DFT results

Ga₃OCl₅ (No. 14); r2SCAN+rVV10; mean atomic volume: 26 Å³ per atom